## (0001)-oriented Ru<sub>4</sub>Rh<sub>3</sub> surface (space group P6<sub>3</sub>/m), film 8.5 angstroms in thickness
HSE results
electronic density of states near the Fermi level (within about 0.2 eV): 0.862 states/eV per atom

## (100)-oriented BaCu<sub>2</sub>Sb<sub>2</sub> surface (space group P4/nmm), film 6.9 angstroms in thickness
GGA-PBEsol results
electronic density of states near the Fermi level (within about 0.2 eV): 0.432 states/eV per atom

## (110)-oriented TaW<sub>5</sub>Mo<sub>4</sub> surface (space group P4/mmm), film 4.5 angstroms in thickness
HSE results
remark: doubtful
electronic density of states near the Fermi level (within about 0.2 eV): 0.873 states/eV per atom

## (110)-oriented Pd<sub>3</sub>Ni<sub>7</sub> surface (space group C2/m), film 10.4 angstroms in thickness
HSE03 results
electronic density of states near the Fermi level (within about 0.2 eV): 0.322 states/eV per atom
spin polarization near E<sub>F</sub>: -28.92 %
largest local spin magnetic moment μ<sub>spin</sub>: 1.236 μB

## LaBi2Sb2 (space group Cmcm), (110) surface, 8.8 Å film
DFT-LDA results
electronic density of states near the Fermi level (within about 0.2 eV): 0.608 states/eV per atom

## SrCoSeO<sub>6</sub> (space group P312)
r2SCAN+rVV10 results
electronic density of states near the Fermi level (within about 0.2 eV): 0.429 states/eV per atom
spin polarization near E<sub>F</sub>: -100 %
largest local spin magnetic moment μ<sub>spin</sub>: 0.656 μB

## (100)-oriented RhCo surface (space group I4<sub>1</sub>/amd), film 7.2 angstroms in thickness
DFT-LDA results
electronic density of states near the Fermi level (within about 0.2 eV): 1.825 states/eV per atom
spin polarization near E<sub>F</sub>: -15.39 %
largest local spin magnetic moment μ<sub>spin</sub>: 1.713 μB

## BaCa<sub>2</sub>Mg, (110)-oriented film, thickness t ≈ 12 Å (ordered-cell indices), La substitution at the outermost Ca sites
GGA-PBEsol results
remark: doubtful
electronic density of states near the Fermi level (within about 0.2 eV): 1.472 states/eV per atom

## (100)-oriented W<sub>6</sub>Mo surface (space group I4/mmm), film 4.7 angstroms in thickness
HSE results
remark: doubtful: the cells may differ in a second way, such as a distortion that only some of them made, so their differences needn't come from the stated change
electronic density of states near the Fermi level (within about 0.2 eV): 0.895 states/eV per atom

## (010)-oriented Ca<sub>2</sub>N<sub>2</sub>S surface (space group C2/c), film 7.7 angstroms in thickness
DFT-LDA results
electronic density of states near the Fermi level (within about 0.2 eV): 0.509 states/eV per atom

## PtCu (space group Pmc21), (110) surface, 11.4 Å film
GGA-PBEsol results
electronic density of states near the Fermi level (within about 0.2 eV): 0.797 states/eV per atom

## (110)-oriented TiRhCu surface (space group I4mm), film 6.7 angstroms in thickness
r2SCAN+SOC results
electronic density of states near the Fermi level (within about 0.2 eV): 0.759 states/eV per atom